First-principles data

SrTiO3 (perovskite, 4 f.u. cell, 1 La in place of Sr, 1 Al in place of Ti), lowest arrangement found, (110) film at -2% biaxial strain, space group Pm, pseudocubic axes a ≤ b, single domain at 0 K and fixed strain by DFT (LDA) (remark: the same calculation in r2SCAN+rVV10 missed its lab check; for one orientation of the dopants; the cell is polar, so this may be a frozen ferroelectric's response; omits the quantum motion that keeps real SrTiO3 non-polar) -> lowest principal static permittivity 39.3, middle principal static permittivity 61.5, highest principal static permittivity 77.2
perovskite CaTiO3, (001) film at 0% biaxial strain, space group Pnma, pseudocubic axes a ≤ b, single domain at 0 K and fixed strain by DFT (LDA) (remark: the same calculation in r2SCAN+rVV10 missed its lab check; functionals disagree over twofold along one direction; r2SCAN+rVV10 overestimates undoped CaTiO3's permittivity) -> lowest principal static permittivity 173, middle principal static permittivity 194, highest principal static permittivity 207
perovskite SrTiO3 with 1 C for Ti in 8 formula units, stress-free, space group P1, pseudocubic axes a ≤ b ≤ c, single domain at 0 K and fixed strain by DFT (PBEsol) (remark: the same calculation in r2SCAN+rVV10 missed its lab check; the cell is polar, so this may be a frozen ferroelectric's response; omits the quantum motion that keeps real SrTiO3 non-polar) -> lowest principal static permittivity 75.1, middle principal static permittivity 105, highest principal static permittivity 152
perovskite SrTiO3 with 2 Sc for Ti and 1 O vacancy in 4 formula units, lowest arrangement found, stress-free, space group Cm, pseudocubic axes a ≤ b ≤ c, single domain at 0 K and fixed strain by DFT (LDA) (remark: the same calculation in r2SCAN+rVV10 missed its lab check; the cell is polar, so this may be a frozen ferroelectric's response; omits the quantum motion that keeps real SrTiO3 non-polar) -> lowest principal static permittivity 28.5, middle principal static permittivity 29.3, highest principal static permittivity 32.9
perovskite compound PbZrO3, monodomain R3c crystal, stress-free lattice, a ≤ b ≤ c in the pseudocubic frame, fixed-strain values at 0 K by r²SCAN+rVV10 with PBEsol's Born charges and ε∞ (remark: not checked against measurements; the cell is polar, so this may be a frozen ferroelectric's response) -> lowest principal static permittivity 44.9, middle principal static permittivity 89.2, highest principal static permittivity 90.7
MgO in the rock-salt structure with Be occupying 1 of the 16 Mg sites in the cell, (001) film at +1% biaxial strain, space group Cm, pseudocubic axes a ≤ b, single domain at 0 K and fixed strain by DFT (PBEsol) (remark: the same calculation in r2SCAN+rVV10 missed its lab check; r2SCAN+rVV10 misses the rise in permittivity seen in real (Be,Mg)O films) -> lowest principal static permittivity 9.65, middle principal static permittivity 11.2, highest principal static permittivity 11.6
anatase TiO2:P,N (1 P replacing Ti, 1 N replacing O, 8-formula-unit cell), lowest in energy of the arrangements tried, relaxed to σ_ij = 0, P1 space group, ideal anatase frame with a ≤ b, one domain, fixed-strain response at 0 K by DFT (PBEsol) (remark: the same calculation in r2SCAN+rVV10 missed its lab check; the cell is polar, so this may be a frozen ferroelectric's response) -> lowest principal static permittivity 22.4, middle principal static permittivity 50.7, highest principal static permittivity 53.7
rutile TiO2, (110) film at +0.5% biaxial strain, space group Imma, the ideal rutile cell's axes a ≤ b, single domain at 0 K and fixed strain by DFT (LDA) (remark: the same calculation in r2SCAN+rVV10 missed its lab check; its symmetry isn't settled; undoped rutile TiO2 comes out much too soft) -> lowest principal static permittivity 171, middle principal static permittivity 317, highest principal static permittivity 560
Ruddlesden-Popper-type Sr5Ti4O13, (001) film clamped to the lattice of SrRuO3, space group C2/c, the ideal Ruddlesden-Popper cell's axes a ≤ b, single domain at 0 K and fixed strain by DFT (LDA) (remark: the same calculation in r2SCAN+rVV10 missed its lab check; functionals disagree on whether it's polar) -> lowest principal static permittivity 42.4, middle principal static permittivity 493, highest principal static permittivity 550
8-formula-unit SrTiO3 perovskite supercell with 2 Zr substituted for Ti, one quasi-random cell, stress-free, space group Cmc21, pseudocubic axes a ≤ b ≤ c, single domain at 0 K and fixed strain by DFT (LDA) (remark: the same calculation in r2SCAN+rVV10 missed its lab check; a very soft mode makes the permittivity uncertain along one axis; functionals disagree over twofold along one direction; the cell is polar, so this may be a frozen ferroelectric's response; its symmetry isn't settled; omits the quantum motion that keeps real SrTiO3 non-polar) -> lowest principal static permittivity 59.2, middle principal static permittivity 230, lower bound on the highest principal static permittivity 960
anatase cell of 12 TiO2 units in which aluminum replaces 4 of the titanium atoms and 2 oxygen atoms are missing, space group P1, single quasi-random configuration, referred to ideal anatase axes with a ≤ b, one domain at 0 K, cell clamped at its stress-free size and shape by DFT (PBEsol) (remark: the same calculation in r2SCAN+rVV10 missed its lab check) -> lowest principal static permittivity 13.7, middle principal static permittivity 15.5, highest principal static permittivity 18.8
perovskite compound SrTiO3, (001) film at +0.5% biaxial strain, space group Ima2, pseudocubic axes a ≤ b, single domain at 0 K and fixed strain by DFT (PBEsol) (remark: the same calculation in r2SCAN+rVV10 missed its lab check; a very soft mode makes the permittivity uncertain normal to the film; the cell is polar, so this may be a frozen ferroelectric's response; its symmetry isn't settled; omits the quantum motion that keeps real SrTiO3 non-polar) -> lowest principal static permittivity 100, middle principal static permittivity 389, highest principal static permittivity 880
Mg/Ta-substituted BaTiO3 in the perovskite structure (1 Ti-site Mg and 2 Ti-site Ta per 8 f.u.), lowest-energy configuration found, relaxed at zero stress, space group Cm, pseudocubic axes a ≤ b ≤ c, single domain, clamped, 0 K by r²SCAN+rVV10 with PBEsol's Born charges and ε∞ (remark: this method missed its lab check; the cell is polar, so this may be a frozen ferroelectric's response) -> lowest principal static permittivity 48.7, middle principal static permittivity 67.7, highest principal static permittivity 69.2
perovskite SrTiO3 with 1 Sc for Ti and 1 Nb for Ti in 8 formula units, lowest arrangement found, stress-free, space group Cm, pseudocubic axes a ≤ b ≤ c, single domain at 0 K and fixed strain by DFT (LDA) (remark: the same calculation in r2SCAN+rVV10 missed its lab check; a very soft mode makes the permittivity uncertain along one axis; functionals disagree over twofold along one direction; functionals give different space groups; the cell is polar, so this may be a frozen ferroelectric's response; omits the quantum motion that keeps real SrTiO3 non-polar) -> lowest principal static permittivity 108, middle principal static permittivity 339, highest principal static permittivity 2200
rutile cell of 8 TiO2 formula units with 1 Ti replaced with Al and 1 Li inserted interstitially, most stable of the configurations considered, sp. gr. P1, a ≤ b (ideal rutile axes), single domain at 0 K, cell fixed at its stress-free shape and volume by DFT (LDA) (remark: the same calculation in r2SCAN+rVV10 missed its lab check; the cell is polar, so this may be a frozen ferroelectric's response; undoped rutile TiO2 comes out much too soft) -> lowest principal static permittivity 61.7, middle principal static permittivity 86.0, highest principal static permittivity 108
TiO2 in the anatase structure with O-site substitution of 1 S per 8 f.u., stress-free, space group P1, the ideal anatase cell's axes a ≤ b, single domain at 0 K and fixed strain by r²SCAN+rVV10 with PBEsol's Born charges and ε∞ (remark: this method missed its lab check; functionals give different space groups; the cell is polar, so this may be a frozen ferroelectric's response) -> lowest principal static permittivity 30.7, middle principal static permittivity 43.5, highest principal static permittivity 84.5